First-principles data

[r2SCAN+rVV10] NiSi(010) (clean surface, Pnma indexing, b = shortest axis), surface Si atom (bonded to 4 Ni, and to In of the adsorbate; level with the adsorbate-free surface's top heavy atom; one of 2 alike) beside reacted InMe3 (split into CH3In (on Ni and Si) and 2 × CH3 (on Si)), θ = 0.89 nm⁻² (remark: the thin slab distorts; the surface is metastable, as it has a lower form; other products may be lower): min. Si-Ni bond distance = 2.27 angstrom, longest Si–Ni bond length = 2.44 angstrom, substrate–adsorbate bond distance d(Si–In) = 2.70 angstrom